DFT results

CdI2-type PtSe$_2$, (0001) biaxial strain, ε = +2.4%
functional: PBE+D3(BJ)
strain normal to the (0001) plane: -3.174 %

NbMnFe$_4$ in P$\bar{6}$m2, (0001) biaxial strain, ε = +1%
functional: PBE
strain normal to the (0001) plane: -0.507 %

Mn2FeTe3 in R-3c, -1.5% biaxial strain in the (0001) plane
functional: PBEsol
strain normal to the (0001) plane: 0.726 %

ordered Mg$_{0.25}$Zn$_{0.75}$O in P3m1, (0001) biaxial strain, ε = +2.4%
functional: PBEsol
strain normal to the (0001) plane: -2.775 %

HfTa2Nb2C5 in R-3m, -4.5% biaxial strain in the (0001) plane
functional: PBE
strain normal to the (0001) plane: 3.274 %

Cd3S2Se in P3m1, -3% biaxial strain in the (0001) plane
functional: PBE
strain normal to the (0001) plane: 2.552 %

TiSi$_6$C$_7$ in R3m, (0001) biaxial strain, ε = -0.75%
functional: PBEsol
strain normal to the (0001) plane: 0.226 %

TaWS2Se2 in P3m1, +1.5% biaxial strain in the (0001) plane
functional: PBE+D3(BJ)
strain normal to the (0001) plane: -0.410 %